DFT results

## Al2Ni3PdHf2 in P3m1, neutral hafnium on the palladium site, 32-atom supercell, elemental reference states
PBEsol results
E_f: 3.03 eV

## PdCoV6 in Pm-3, neutral palladium monovacancy, 32-atom supercell, elemental reference states
PBEsol results
E_f: 3.63 eV

## Sc2AlNbO7 in Cm, neutral O vacancy (site 4 of 5), 33-atom cell, from the pure elements
r2SCAN results
E_f: 6.28 eV

## ordered MoSSe0.75Te0.25 in Cm, neutral tellurium on the molybdenum site (site 1 of 4), 24-atom supercell, elemental reference states
r²SCAN+rVV10 results
remark: doubtful: it includes the strain energy of another functional's geometry
E_f: 6.03 eV

## Sn2Ca6O in P-3m1, neutral calcium monovacancy, 27-atom supercell, elemental reference states
PBEsol results
E_f: 1.37 eV

## Pt6ScMg8 in R-3, neutral platinum monovacancy, 30-atom supercell, elemental reference states
PBEsol results
E_f: 1.82 eV

## ordered In0.75Al0.25N in Amm2, neutral oxygen at an interstitial site, 32-atom supercell, elemental reference states
AM05 results
remark: doubtful: it includes the strain energy of another functional's geometry
E_f: -0.30 eV

## CoFe7 in Pmmm, neutral iron monovacancy (site 4 of 5), cobalt-rich, 32 atoms/cell
PBEsol results
E_f: 2.40 eV

## SrLu2O4 in Cmcm, neutral Lu-on-Sr antisite, 28-atom cell, from the pure elements
r²SCAN-L results
remark: doubtful: it includes the strain energy of another functional's geometry
E_f: 0.72 eV

## Y5S6 in C2/m, neutral Y vacancy (site 2 of 3), 33-atom cell, S-rich
PBEsol results
E_f: -1.96 eV

## AgY4SeS2 in P2/m, neutral silver on the selenium site, 32-atom supercell, elemental reference states
SOGGA11 results
remark: doubtful: it includes the strain energy of another functional's geometry
E_f: 3.64 eV

## Ga5Sr6N in R-3c, neutral gallium monovacancy (3-fold site), 24-atom supercell, elemental reference states
HSE06 results
remark: doubtful: it includes the strain energy of another functional's geometry
E_f: 1.49 eV

## CoMnNbHf in F-43m, neutral manganese monovacancy, 32-atom supercell, elemental reference states
r2SCAN results
E_f: 1.15 eV

## Y2TaPt9 in P4/mmm, neutral Ta-on-Pt antisite (site 4 of 4), 24-atom cell, from the pure elements
r2SCAN results
E_f: 1.51 eV

## Pd3Zr2Te10 in P-1, neutral zirconium monovacancy, 30-atom supercell, elemental reference states
HSE06 results
remark: doubtful: it includes the strain energy of another functional's geometry
E_f: 4.15 eV

## Zn2Cd5S7 in Cm, neutral zinc monovacancy (site 2 of 2), 28-atom supercell, elemental reference states
PBEsol results
remark: doubtful: it relaxed to a cell whose proportions differ from the given one's by over 8%
E_f: 4.13 eV